First-principles data

* orthorhombic Pb₂Ca [Pnma]: r2SCAN meta-GGA density 8.131 g/cm³, mean distance to the nearest neighbour 3.214 Å, lattice constant a 9.193 Å, lattice constant b 6.966 Å, lattice constant c 11.60 Å, mean distance from Ca to its 9 nearest neighbours 3.434 Å
* tetragonal OsMnVTa [I4/mmm]: r2SCAN meta-GGA density 14.23 g/cm³, mean distance to the nearest neighbour 2.598 Å, lattice constant a 4.273 Å, lattice constant c 12.20 Å, mean distance from Ta to its 14 nearest neighbours 2.799 Å, mean distance from V to its 14 nearest neighbours 2.800 Å
* rhombohedral Cd₂AlGa₆Pd₆ [R-3]: r2SCAN meta-GGA density 8.473 g/cm³, mean distance to the nearest neighbour 2.529 Å, lattice constant a 7.605 Å, lattice constant c 15.36 Å, mean distance from Al to its 6 nearest neighbours 2.548 Å, mean distance from Cd to its 6 nearest neighbours 2.730 Å
* Zr3Ti3CoS2 [P-62m]: r2SCAN meta-GGA density 6.157 g/cm³, mean distance to the nearest neighbour 2.581 Å, lattice constant a 6.975 Å, lattice constant c 3.459 Å, mean distance from S to its 9 nearest neighbours 2.707 Å
* monoclinic ReCrRh₆As₈ [Cm]: DFT (PBEsol) density 9.940 g/cm³, mean distance to the nearest neighbour 2.433 Å, lattice constant a 11.16 Å, lattice constant b 7.120 Å, lattice constant c 8.255 Å, β of the conventional cell 132.2 °
* monoclinic Cd₂ZnMg₃Se₃Te₃ [Cm]: DFT (PBEsol) density 4.659 g/cm³, mean distance to the nearest neighbour 2.587 Å, lattice constant a 7.557 Å, lattice constant b 13.10 Å, lattice constant c 7.509 Å, β of the conventional cell 109.5 °
* orthorhombic Fe₄ZrSiGe [Cmmm]: DFT (PBEsol) density 7.825 g/cm³, mean distance to the nearest neighbour 2.369 Å, lattice constant a 9.676 Å, lattice constant b 9.818 Å, lattice constant c 3.711 Å, mean distance from Si to its 6 nearest neighbours 2.309 Å
* triclinic In₆Te₄Se₃S [P1]: r2SCAN meta-GGA density 6.199 g/cm³, mean distance to the nearest neighbour 2.785 Å, lattice constant a 7.054 Å, lattice constant b 8.208 Å, lattice constant c 8.252 Å, mean distance from S to its 5 nearest neighbours 2.813 Å
* monoclinic Ru₂PN₃ [Pm]: r2SCAN meta-GGA density 7.324 g/cm³, mean distance to the nearest neighbour 1.680 Å, lattice constant a 4.298 Å, lattice constant b 2.779 Å, lattice constant c 5.227 Å, β of the conventional cell 92.53 °
* monoclinic RbKCs₂Te₆ [Cm]: HSE06 hybrid DFT density 4.348 g/cm³, mean distance to the nearest neighbour 3.172 Å, lattice constant a 11.79 Å, lattice constant b 8.720 Å, lattice constant c 8.588 Å, β of the conventional cell 90.06 °
* monoclinic NbTaLi₆O₈ [Pm]: DFT (PBEsol) density 4.138 g/cm³, mean distance to the nearest neighbour 1.894 Å, lattice constant a 4.824 Å, lattice constant b 6.543 Å, lattice constant c 5.638 Å, β of the conventional cell 90.00 °
* orthorhombic Pt₂Ni₂Rh₃ [Cmcm]: DFT (PBEsol) density 14.69 g/cm³, mean distance to the nearest neighbour 2.636 Å, lattice constant a 3.768 Å, lattice constant b 26.38 Å, lattice constant c 3.713 Å, mean distance from Ni to its 12 nearest neighbours 2.652 Å
* orthorhombic Lu₄CS₃ [Cmmm]: r2SCAN meta-GGA density 9.057 g/cm³, mean distance to the nearest neighbour 2.546 Å, lattice constant a 7.572 Å, lattice constant b 10.60 Å, lattice constant c 3.693 Å, mean distance from Lu to its 6 nearest neighbours 2.653 Å
* Pb2Ti4O9Cl2 [C2/m]: r2SCAN meta-GGA density 5.352 g/cm³, mean distance to the nearest neighbour 2.047 Å, lattice constant a 16.21 Å, lattice constant b 3.707 Å, lattice constant c 10.72 Å, β of the conventional cell 127.8 °
* monoclinic Sn₃Ba₄TeS₁₂ [Pm]: DFT (PBEsol) density 4.657 g/cm³, mean distance to the nearest neighbour 2.644 Å, lattice constant a 6.507 Å, lattice constant b 6.887 Å, lattice constant c 11.28 Å, β of the conventional cell 90.01 °
* monoclinic Ga₅AlIn₂Te₄S₄ [Cm]: HSE06+D3 density 4.729 g/cm³, mean distance to the nearest neighbour 2.509 Å, lattice constant a 34.05 Å, lattice constant b 3.887 Å, lattice constant c 6.732 Å, β of the conventional cell 101.4 °